Calculated properties

r2SCAN+rVV10 run on F-substituted a-HfO2 (initially bare, 0.8 O nm⁻² replaced, 2 F for each), 1.20 nm² surface cell (remark: one patch of a glass that a learned potential made) finished: mean net atomic charge (Bader) of added F with 1 Hf neighbors = -0.71 e, d(F-Hf), mean for added F bonded to 1 Hf = 1.902 Å